| Formula | Symmetry | System | Method | Remark | Result |
|---|---|---|---|---|---|
| TaZr2TiN4 | Pmm2 | - | r²SCAN | - | DOS within ~0.2 eV of E_F 0.386 states/eV per atom |
| trigonal PbCdS₂ | P3m1 | - | rVV10 | without LO-TO splitting | highest Γ-point phonon frequency 316 cm⁻¹ |
| NiSi2 | Fm-3m | -1.5% biaxial strain in the (110) plane | HSE06 | - | lowest zone-center optical phonon frequency (negative if imaginary) 307.2 cm⁻¹ |
| trigonal Pb₂CdS₂Se | P3̄m1 | - | r²SCAN | - | volume per atom 25 Å^3/atom |
| orthorhombic Tl₂GeClBr₃ | Immm | - | PBEsol | - | harmonic average of the effective mass of holes over crystal directions 0.119 m_0 |
| tetragonal GdSnAl₃ | I4mm | - | HSE06 | without LO-TO splitting | highest Γ-point phonon frequency 344 cm⁻¹ |
| orthorhombic ordered Ga₀.₂₅Al₀.₇₅Sb₀.₇₅As₀.₂₅ | Pmm2 | biaxial ε_∥ = +1.5%, (100) plane | revTPSS | - | theoretical E_g (direct) 0.566 eV |
| tetragonal NaGaSnO₄ | I4̄ | - | r²SCAN | - | mass density 4.096 g/cm3; average nearest-neighbour interatomic distance 1.931 Å; unit-cell parameter a 5.316 Å; cell length c 7.901 Å; average of the 4 shortest interatomic distances from the Sn site 1.960 Å |
| trigonal ordered Cs₀.₅Na₀.₅CdP | P3̄m1 | - | TM | doubtful: it relaxed to a cell whose proportions differ from the given one's by over 8% | volume per atom 25 Å^3/atom |
| Ti2VSi3 | Amm2 | +1.6% biaxial strain in the (100) plane | HSE06 | - | DOS within ~0.2 eV of E_F 0.402 states/eV per atom; strain energy E_s 4.661 meV atom⁻¹; direction-averaged in-plane stress σ_ip (positive for tension) 3.172 GPa |
| orthorhombic Ti₃Ni₂PdGe₃ | Amm2 | - | HSEsol | - | DOS within ~0.4 eV of E_F 0.362 states/eV per atom; ΔE_mix vs. P6̄2m TiPdGe and P6̄2m TiNiGe 2.973 meV atom⁻¹ |
| tetragonal MgWRh₂ | P4/mmm | biaxial ε_∥ = +4.5%, (100) plane | TASK | doubtful | average electron speed at the Fermi level 5.093 10⁵ m/s |